Simulation summary

[r2SCAN+rVV10] Ba(OH)2·3H2O (Pnma): m_e* along b = 0.46 m₀, conduction-band effective mass along a = 0.46 m₀, electron effective mass m_e* along the c direction = 0.47 m₀
[r2SCAN+rVV10] RbK2GaI4 (P2/m): m_e* along b = 0.33 m₀, m_e* at 9° from the (100) plane normal = 0.88 m₀, effective mass of electrons at an angle of 9° to the crystallographic c axis = 1.9 m₀
[r2SCAN] tetragonal La2O2Po (I4/mmm, No. 139): conduction-band effective mass parallel to the ab plane = 1.8 m₀, electron effective mass m_e* along the c direction = 1.5 m₀
[r2SCAN] trigonal F6Fr2Ru (P-3m1, No. 164): conduction-band effective mass parallel to the ab plane = 40 m₀
[r2SCAN+U+rVV10] TlAg2MoCl6 (R-3): conduction-band effective mass parallel to the ab plane = 2.6 m₀, electron effective mass m_e* along the c direction = 2.8 m₀
[r2SCAN] CaRuVO6 (P-31c): conduction-band effective mass parallel to the ab plane = 5.6 m₀, electron effective mass m_e* along the c direction = 29 m₀
[r2SCAN+rVV10] triclinic C15H10ClNOS2 (P-1, No. 2): conduction-band effective mass at 7° from the a axis = 5.6 m₀, effective mass of electrons at an angle of 13° to the normal of the ab plane = 19 m₀, effective electron mass at 12° to the b* axis = 22 m₀
[r2SCAN+rVV10] orthorhombic Br5Na2Tl (Cmcm, No. 63): electron effective mass m_e* along the c direction = 0.23 m₀, conduction-band effective mass along a = 0.61 m₀, m_e* along b = 0.85 m₀
[r2SCAN+rVV10] C14H11KO4 (C2/c): m_e* along b = 2.6 m₀, out-of-plane (⊥ ab) electron effective mass m* = 6.0 m₀, conduction-band effective mass along a = 24 m₀
[r2SCAN+rVV10] monoclinic CdHgSe2 (Cm, No. 8): conduction-band effective mass at 17° from the a axis = 0.033 m₀, effective mass of electrons in the plane perpendicular to that direction = 0.032 m₀
[r2SCAN] tetragonal B2Ba2CaO14Si4 (I-42m, No. 121): conduction-band effective mass parallel to the ab plane = 0.58 m₀, electron effective mass m_e* along the c direction = 0.53 m₀
[r2SCAN+rVV10] trigonal SeTe4Zn5 (P3m1, No. 156): conduction-band effective mass parallel to the ab plane = 0.17 m₀, electron effective mass m_e* along the c direction = 0.56 m₀
[r2SCAN] tetragonal As4F13Rb (I-4, No. 82): conduction-band effective mass parallel to the ab plane = 2.0 m₀, electron effective mass m_e* along the c direction = 8.9 m₀
[r2SCAN+rVV10] trigonal As2Cl9Cs2Rb (P-3m1, No. 164): conduction-band effective mass parallel to the ab plane = 0.57 m₀, electron effective mass m_e* along the c direction = 0.60 m₀
[r2SCAN+rVV10] rhombohedral Br6LiNa2Pu (R3, No. 146): electron effective mass m_e* along the c direction = 28 m₀
[r2SCAN+rVV10] C15H10Br2O (P-1): m_e* at 16° from the (100) plane normal = 2.3 m₀, effective mass of electrons at an angle of 10° to the crystallographic c axis = 4.8 m₀, effective electron mass at 5° to the b* axis = 7.0 m₀
[r2SCAN] trigonal CeLi2N2 (P-3m1, No. 164): conduction-band effective mass parallel to the ab plane = 14 m₀, electron effective mass m_e* along the c direction = 8.0 m₀
[r2SCAN+rVV10] triclinic HP15 (P-1, No. 2): effective mass of electrons at an angle of 18° to [101] = 0.61 m₀, effective mass of electrons at an angle of 10° to [10−1] = 0.75 m₀, effective electron mass at 6° to the b* axis = 1.3 m₀
[r2SCAN+U] monoclinic BaDyFe4O7 (P2_1, No. 4): m_e* along b = 9.8 m₀, effective mass of electrons at an angle of 14° to [10−1] = 38 m₀
[r2SCAN+rVV10] orthorhombic Se4SiSr2 (Ama2, No. 40): electron effective mass m_e* along the c direction = 0.42 m₀, conduction-band effective mass along a = 0.56 m₀, m_e* along b = 0.75 m₀
[r2SCAN+rVV10] tetragonal CdNaPSe4 (I-4, No. 82): conduction-band effective mass parallel to the ab plane = 2.0 m₀, electron effective mass m_e* along the c direction = 1.2 m₀
[r2SCAN+rVV10] orthorhombic potassium tetrachlorogallate (Pnna, No. 52): conduction-band effective mass along a = 0.55 m₀, m_e* along b = 0.61 m₀, electron effective mass m_e* along the c direction = 0.61 m₀
[r2SCAN+rVV10] rhombohedral CdCl6K2Zn (R-3, No. 148): conduction-band effective mass parallel to the ab plane = 0.41 m₀, electron effective mass m_e* along the c direction = 0.35 m₀
[r2SCAN+rVV10] TlAg2InCl6 (R3): conduction-band effective mass parallel to the ab plane = 0.91 m₀, electron effective mass m_e* along the c direction = 2.9 m₀